Calculated properties

* Al [Fm-3m, #225], Cu-B pair (Cu on Al's site and interstitial B), 108-site supercell, pair distance 2.11 Å, no shared host neighbors, B coordinated to 5 Al: RPBE on rescaled r²SCAN geometries (remark: not checked against measurements; may not be converged with the k-mesh) binding energy (positive for attraction) -0.035 eV
* one In atom on free-standing monolayer h-BN with a single B vacancy, at 4% biaxial tension: rev-vdW-DF2 on r²SCAN+rVV10 geometries (remark: the same calculation in r2SCAN+rVV10 missed its lab check) Eb at the lowest-energy site, relative to the free atom (positive = bound) 6.30 eV, ETS − E_free atom for penetration through the sheet -5.94 eV, most favorable site energy, adatom on the perfect sheet as reference -5.97 eV, transition-state energy for passing through the sheet, relative to an adatom on the pristine sheet -5.61 eV
* NiSi [Pnma, #62], Pt-N pair (Pt on Ni's site and N off-centre on a vacant Ni site), isostructural with MnP, 96 atomic sites per supercell: PBEsol on rescaled r²SCAN geometries (remark: not checked against measurements; may include binding to the vacancy beside N) binding energy of the lowest-energy configuration found (positive = attractive) 0.324 eV
* Mo [Im-3m, #229], C-O pair (interstitial C and interstitial O), supercell of 108 sites, pair distance 2.90 Å, 1 shared host neighbour, C with 6 and O with 5 neighbouring Mo: DFT (r2SCAN) (remark: not checked against measurements; the interaction reaches far, so further shells and periodic images may matter) binding energy (positive for attraction) 0.466 eV
* one H atom on free-standing graphene with a six-atom hole (one ring) whose 6 rim atoms each carry one H: rev-vdW-DF2 on r²SCAN+rVV10 geometries (remark: barely checked against measurements) Eb (most stable site, vs. free atom, positive when bound) 2.04 eV, E(adsorbed) − E(sheet) − ½E(H2), deepest site 0.38 eV, lowest-energy-site energy relative to adsorption on the pristine layer -1.09 eV
* NiAl [Pm-3m, #221], F-O pair (F off-centre on a vacant Ni site and O off-centre on a vacant Ni site), CsCl-type structure, 108-site supercell, pair separation 2.39 Å (ideal site separation 4.05 Å), 2 shared host neighbours, F coordinated by 2 Al, O by 4 Al and 1 Ni: RPBE on rescaled r²SCAN geometries (remark: not checked against measurements; may include binding to the vacancies beside the guests; the interaction reaches far, so further shells and periodic images may matter) binding energy (positive for attraction) 0.458 eV
* one Se atom on unsupported pristine monolayer WS2 in the 1H phase: RPBE-D3(0) on r²SCAN+rVV10 geometries (remark: barely checked against measurements) Eb (most stable site, vs. free atom, positive when bound) 1.39 eV
* Cu [Fm-3m, #225], Co-N pair (Co on Cu's site and interstitial N), 1.79 Å pair in a 108-site cell, 4 host atoms common to both first shells, N–Cu coordination number 5: RPBE on rescaled r²SCAN geometries (remark: not checked against measurements; the functionals find different magnetic states) binding energy (positive for attraction) 0.655 eV
* Ru [P63/mmc, #194], Ti-B pair (Ti on Ru's site and interstitial B), 3.31 Å pair in a 96-site cell, 3 host atoms common to both first shells, B–Ru coordination number 6: DFT (r2SCAN) (remark: not checked against measurements) binding energy (positive for attraction) 0.135 eV
* CuAl2 [I4/mcm, #140], Ru-N pair (Ru on Cu's site and interstitial N), theta phase, supercell of 96 atoms when defect-free: RPBE on rescaled r²SCAN geometries (remark: not checked against measurements) binding energy of the lowest-energy configuration found (positive = attractive) 0.099 eV
* lone rhenium atom on a free-standing one-layer 1H-MoTe2 membrane with one missing Te atom in the top face: RPBE on r²SCAN+rVV10 geometries (remark: the same calculation in r2SCAN+rVV10 missed its lab check) Eb at the lowest-energy site, relative to the free atom (positive = bound) 4.96 eV, most favorable site energy, adatom on the perfect sheet as reference -4.22 eV
* system of one F atom and an unsupported 1H-MoS2 monolayer with one vacant S site in its upper face: rev-vdW-DF2 on r²SCAN+rVV10 geometries (remark: barely checked against measurements) Eb (most stable site, vs. free atom, positive when bound) 4.44 eV, E(adsorbed) − E(sheet) − ½E(F2), deepest site -3.26 eV, lowest-energy-site energy relative to adsorption on the pristine layer -2.71 eV
* one Br atom on free-standing graphene with a single C vacancy whose 3 rim atoms are replaced by N: HSE06-D3(BJ) on r²SCAN+rVV10 geometries (remark: barely checked against measurements) Eb (most stable site, vs. free atom, positive when bound) 0.95 eV, E(adsorbed) − E(sheet) − ½E(Br2), deepest site 0.20 eV, lowest-energy-site energy relative to adsorption on the pristine layer -0.37 eV
* one Cl atom on free-standing monolayer h-BN with a four-atom hole (one N and its three neighbours) whose 6 rim atoms each carry one H: HSE06-D3(BJ) on r²SCAN+rVV10 geometries (remark: barely checked against measurements) Eb (most stable site, vs. free atom, positive when bound) 0.69 eV, E(adsorbed) − E(sheet) − ½E(Cl2), deepest site 0.63 eV, lowest-energy-site energy relative to adsorption on the pristine layer -0.19 eV
* Rh [Fm-3m, #225], Ti-O pair (Ti on Rh's site and interstitial O), supercell size: 108 sites: RPBE on rescaled r²SCAN geometries (remark: not checked against measurements; the interaction reaches far, so further shells and periodic images may matter) binding energy of the lowest-energy configuration found (positive = attractive) 0.797 eV
* RuAl [Pm-3m, #221], F-O pair (F off-centre on a vacant Ru site and interstitial O), CsCl type structure, 108-site supercell, 5.41 Å apart, sharing no host neighbours, F beside 2 Al, O beside 2 Al and 1 Ru: RPBE on rescaled r²SCAN geometries (remark: not checked against measurements; may include binding to the vacancy beside F) binding energy (positive for attraction) 0.006 eV